Task: estimate the PBEsol result for neutral antisite aluminum on the gold sublattice (9-fold site) in monoclinic AlAu₂Sr₂ (C2/m) (30-atom supercell).
Answer: mean density of states in a window of roughly ±0.4 eV centred on E_F 0.634 states/eV per atom

Q: What does HSE03 give for In3Se4 (P-43m)?
A: The mean density of states in a window of roughly ±0.4 eV centred on E_F is 0.308 states/eV per atom.